According to r2SCAN+rVV10, Cs2RbRhCl6 [Fm-3m] has a VB1–VB2 splitting of 0.00 eV. At the r²SCAN level, HgZrF6 [Fm-3m] shows a VB1–VB2 splitting of 0.00 eV. According to r2SCAN+rVV10, CsTlAg$_2$Br$_6$ [R3] has a VB1–VB2 splitting of 0.00 eV. At the r2SCAN+rVV10 level, BaSI [C2/m] shows a VB1–VB2 splitting of 0.55 eV. At the r2SCAN+rVV10 level, Ba$_2$GeAsN [P2$_1$/m] shows a VB1–VB2 splitting of 0.41 eV. According to r2SCAN+rVV10, (N$_2$H$_5$)$_2$(C$_6$O$_4$Cl$_2$) [P2$_1$/c] has a VB1–VB2 splitting of 0.00 eV. At the r²SCAN level, MgPdPt$_2$O$_6$ [Cmmm] shows a VB1–VB2 splitting of 0.88 eV. According to r²SCAN, inverse spinel Mg$_2$TiO$_4$ [Imma] has a VB1–VB2 splitting of 0.00 eV. At the r²SCAN level, type-II clathrate Si [Fd-3m] shows a VB1–VB2 splitting of 0.02 eV. According to r²SCAN, NaSi$_2$O$_4$(OH)·H$_2$O [Fdd2] has a VB1–VB2 splitting of 0.00 eV. According to r2SCAN+rVV10, C$_{16}$H$_{12}$N$_2$O [P1] has a VB1–VB2 splitting of 0.01 eV. At the r²SCAN level, trigonal BiO6PtSb [P-31c] shows a VB1–VB2 splitting of 0.23 eV. At the r2SCAN+rVV10 level, Y$_2$CuInSe$_4$ [Cmcm] shows a VB1–VB2 splitting of 0.16 eV. According to r2SCAN+rVV10, Fr$_3$KPo$_2$ [P$\bar{4}$m2] has a VB1–VB2 splitting of 0.05 eV. At the r2SCAN+rVV10 level, K2LiAgTe2 [Ibam] shows a VB1–VB2 splitting of 0.04 eV. At the r2SCAN+rVV10 level, SrCa$_2$Te$_3$ [Immm] shows a VB1–VB2 splitting of 0.00 eV. According to r2SCAN+rVV10, Na$_2$Sr$_3$Cl$_8$ [C2/m] has a VB1–VB2 splitting of 0.01 eV. According to r2SCAN+rVV10, C24H20BCs [I-42m] has a VB1–VB2 splitting of 0.00 eV. At the r²SCAN level, YAgW$_2$O$_8$ [P1] shows a VB1–VB2 splitting of 0.62 eV. According to r²SCAN, K$_2$PdCl$_4$F$_2$ [I4/mmm] has a VB1–VB2 splitting of 0.26 eV. At the r²SCAN level, tetragonal As$_2$O$_5$ shows a VB1–VB2 splitting of 0.00 eV. At the r²SCAN level, KNaAgPS$_4$ [I$\bar{4}$] shows a VB1–VB2 splitting of 0.62 eV. At the r2SCAN+rVV10 level, Ag6Br5F [P3m1] shows a VB1–VB2 splitting of 0.00 eV. At the r²SCAN level, SiP$_2$O$_7$ [P6$_3$/m] shows a VB1–VB2 splitting of 0.00 eV.